Computed values

We ran DFT (PBEsol) on the (110) surface of zinc-blende GaP (F-43m) (9.6 Å film) and found that its average nearest-neighbor distance is 2.336 Å, its geometric slab thickness excluding atomic radii is 8.098 Å and its minimum distance between any two atoms is 2.317 Å.
When a Hg1 Mg1 Se2(11-20) slab (R3m, No. 160) (6.4 Å film) is calculated with r2SCAN meta-GGA, the average nearest-neighbor distance is 2.549 Å, the geometric slab thickness excluding atomic radii is 4.776 Å and the minimum distance between any two atoms is 2.512 Å.
We ran DFT (PBEsol) on a C2 Ge1 Pb3(11-20) slab (P3m1, No. 156) (7.8 Å film) and found that its average nearest-neighbor distance is 2.295 Å, its geometric slab thickness excluding atomic radii is 6.571 Å and its minimum distance between any two atoms is 2.201 Å.
When a Ge2 Si4 W3(001) slab (C2/m, No. 12) (18.0 Å film) is calculated with DFT (PBEsol), the average nearest-neighbor distance is 2.568 Å, the geometric slab thickness excluding atomic radii is 17.19 Å and the minimum distance between any two atoms is 2.494 Å.
When a Ni1 Pt1(11-20) slab (R-3m, No. 166) (6.8 Å film) is calculated with DFT (PBE), the average nearest-neighbor distance is 2.542 Å, the geometric slab thickness excluding atomic radii is 5.295 Å and the minimum distance between any two atoms is 2.471 Å.
When a L12 MgAg3(111) slab (Pm-3m, No. 221) (7.1 Å film) is calculated with DFT (PBEsol), the average nearest-neighbor distance is 2.871 Å, the geometric slab thickness excluding atomic radii is 4.942 Å and the minimum distance between any two atoms is 2.866 Å.
We ran DFT (PBEsol) on a hcp Cd(10-10) slab (P63/mmc, No. 194) (10.2 Å film) and found that its average nearest-neighbor distance is 2.933 Å, its geometric slab thickness excluding atomic radii is 8.144 Å and its minimum distance between any two atoms is 2.933 Å.
We ran DFT-LDA on a Ge1 O4 Si1(100) slab (Pmn21, No. 31) (6.9 Å film) and found that its average nearest-neighbor distance is 1.748 Å, its geometric slab thickness excluding atomic radii is 6.056 Å and its minimum distance between any two atoms is 1.640 Å.
When the (11-20) surface of ferroelectric LiNbO3 (R3c) (10.3 Å film) is calculated with DFT (PBEsol), the average nearest-neighbor distance is 1.875 Å, the geometric slab thickness excluding atomic radii is 9.603 Å and the minimum distance between any two atoms is 1.764 Å.
We ran DFT (PBEsol) on a Ge1 Ni1 Ti1(010) slab (Pnma, No. 62) (7.4 Å film) and found that its average nearest-neighbor distance is 2.378 Å, its geometric slab thickness excluding atomic radii is 6.033 Å and its minimum distance between any two atoms is 2.306 Å.
When a zinc-blende GaN(110) slab (7.9 Å film) is calculated with DFT (PBEsol), the average nearest-neighbor distance is 1.900 Å, the geometric slab thickness excluding atomic radii is 6.427 Å and the minimum distance between any two atoms is 1.841 Å.
We ran DFT (PBEsol) on a Pd1 S1 Se1(010) slab (P21/c, No. 14) (8.5 Å film) and found that its average nearest-neighbor distance is 2.262 Å, its geometric slab thickness excluding atomic radii is 7.721 Å and its minimum distance between any two atoms is 2.066 Å.
When a Nb2 O5(010) slab (Pmmn, No. 59) (19.3 Å film) is calculated with DFT (PBEsol), the average nearest-neighbor distance is 1.864 Å, the geometric slab thickness excluding atomic radii is 17.41 Å and the minimum distance between any two atoms is 1.791 Å.
When a Cu1 Os1 Zr2(110) slab (P4/mmm, No. 123) (9.2 Å film) is calculated with DFT (PBE), the average nearest-neighbor distance is 2.740 Å, the geometric slab thickness excluding atomic radii is 7.103 Å and the minimum distance between any two atoms is 2.683 Å.
When a C1 N1 Zr2(10-10) slab (R-3m, No. 166) (5.6 Å film) is calculated with DFT (PBEsol), the average nearest-neighbor distance is 2.095 Å, the geometric slab thickness excluding atomic radii is 4.270 Å and the minimum distance between any two atoms is 2.056 Å.
We ran DFT (PBEsol) on a FeB-type YPt(010) slab (9.0 Å film) and found that its average nearest-neighbor distance is 2.818 Å, its geometric slab thickness excluding atomic radii is 6.498 Å and its minimum distance between any two atoms is 2.805 Å.
When the (010) surface of CdHg4Se4Te (Imm2) (9.0 Å film) is calculated with DFT (PBE), the average nearest-neighbor distance is 2.653 Å, the geometric slab thickness excluding atomic radii is 7.308 Å and the minimum distance between any two atoms is 2.621 Å.
We ran DFT (PBEsol) on the (110) surface of gamma-TiAl (P4/mmm) (7.9 Å film) and found that its average nearest-neighbor distance is 2.755 Å, its geometric slab thickness excluding atomic radii is 5.895 Å and its minimum distance between any two atoms is 2.753 Å.
We ran DFT (PBE) on an orthorhombic MgSiN2(100) slab (Pna21, No. 33) (5.3 Å film) and found that its average nearest-neighbor distance is 1.755 Å, its geometric slab thickness excluding atomic radii is 3.570 Å and its minimum distance between any two atoms is 1.663 Å.
When a B1 Fe1 Ni1(110) slab (Fmmm, No. 69) (5.3 Å film) is calculated with DFT (PBEsol), the average nearest-neighbor distance is 2.039 Å, the geometric slab thickness excluding atomic radii is 4.640 Å and the minimum distance between any two atoms is 1.971 Å.
When an As1 Nb2 P1(100) slab (Pmm2, No. 25) (5.1 Å film) is calculated with DFT (PBEsol), the average nearest-neighbor distance is 2.489 Å, the geometric slab thickness excluding atomic radii is 3.340 Å and the minimum distance between any two atoms is 2.358 Å.
When an Al2 In1 Sb3(11-20) slab (P3m1, No. 156) (6.7 Å film) is calculated with DFT (PBE), the average nearest-neighbor distance is 2.718 Å, the geometric slab thickness excluding atomic radii is 5.301 Å and the minimum distance between any two atoms is 2.674 Å.
When an Ag1 In1(11-20) slab (P3m1, No. 156) (6.2 Å film) is calculated with DFT (PBEsol), the average nearest-neighbor distance is 2.776 Å, the geometric slab thickness excluding atomic radii is 5.213 Å and the minimum distance between any two atoms is 2.744 Å.
When an isolated sheet of 1T-TaS2 (2 layers) is calculated with PBE+D3(BJ), the average nearest-neighbor distance is 2.467 Å, the thickness between the outermost atoms is 8.884 Å and the average layer-to-layer distance is 5.792 Å.